Calculated properties

formula; space group; case; functional; remark; result
indium gallium zinc oxide (InGaZnO4); P2/m; pair made of an O vacancy and a Zn vacancy (V(O)–V(Zn)), Ga and Zn ordered in rows, charge +1, spin 1/2, on the O site with 2 Ga and 2 Zn at a mean 1.99 Å, about C1 symmetry, nucleus: In with 6 O at 2.12 to 2.23 Å, 2.22 Å from the atom with the most spin; DD-PBE0 on HSE06 geometries; the isotropic part lacks core polarization; "Fermi contact hyperfine parameter a of ¹¹⁵In -202 MHz; b(¹¹⁵In) (A∥ = a + 2b) 2.80 MHz"
ferroelectric orthorhombic HfO2; -; O self-interstitial (O(i)), charge +1, spin 1/2, about C1 symmetry, nucleus: O with 4 Hf at 2.13 to 2.30 Å, 2.54 Å from the atom with the most spin; DD-PBE0 on HSE06 geometries; "this charge is never the stable one; the electron may be partly the host's own"; "isotropic hyperfine interaction with the oxygen-17 nucleus -3.54 MHz; anisotropic part b of the ¹⁷O hyperfine interaction (A∥ = a_iso + 2b) -2.91 MHz; electric quadrupole interaction constant eQV_zz/h of O-17 -1.27 MHz; local spin population from Voronoi analysis 0.015 electrons"
reaction Ru(cod)* → Ru(cyclo[CCH2CH2CHCHCH2CH2CH])* + H* on Ru(0001); -; cod: 1,5-cyclooctadiene; r²SCAN+rVV10//rev-vdW-DF2; the same calculation in rev-vdW-DF2 missed its lab check; forward activation barrier from the adsorbed reactant 0.21 eV
α-cristobalite SiO2(101) with 4.9 NH2 per nm²; -; band of the N-H stretch of NH bonded to Hf and Si (one mode per cell) at the reacting site after the step N-H* + Hf(NEtMe)4 → N-Hf(NEtMe)3* + HNEtMe, 1.6 nm² cell; rev-vdW-DF2; "such values missed their lab check in r2SCAN+rVV10; one of several forms of this termination; the product may have lower forms"; ν̃_harm 3366 1/cm
diamond cubic Si; -; pair made of interstitial H and interstitial O (H(i)–O(i)), charge +1, Cs symmetry, local vibrational mode: the 2nd highest of 4, shared by the defect's O and H; r2SCAN; -; "ν_harm 1091 1/cm; harmonic mode frequency ω (64-site supercell, Brillouin zone sampled at one point) 1124 1/cm; ¹⁸O-labelled mode wavenumber in the harmonic approximation (label replacing the ¹⁶O of the defect) 1082 1/cm"
oxygen-deficient ferroelectric o-phase Hf0.5Zr0.5O2 (Pca2_1), uncompensated, O-site vacancy fraction 6.25%; -; zero stress, single Hf16Zr16O60 SQS, single domain, axis 1 ∥ long axis, axis 3 ∥ P (fluorite reference); r²SCAN+rVV10; not checked against measurements; "piezoelectric coefficient e33 -2.21 C m⁻²; piezoelectric coefficient e31 -1.30 C m⁻²; piezoelectric coefficient e32 -1.55 C m⁻²; piezoelectric coefficient e15 -0.19 C m⁻²; piezoelectric coefficient e24 0.66 C m⁻²"
reaction RhH(CO)4(g) → Rh(s) + 4 CO(g) + 1/2 H2(g); -; -; optB88-vdW//rev-vdW-DF2; this method missed its lab check, putting depositions too far uphill; "ZPE-uncorrected reaction energy (electronic energies only) 2.16 eV; reaction free energy ΔG(T = 200 °C, pi = 1 bar for each gas) -0.24 eV; reaction free energy ΔG(T = 300 °C, pi = 1 bar for each gas) -0.69 eV; reaction free energy ΔG(T = 400 °C, pi = 1 bar for each gas) -1.14 eV"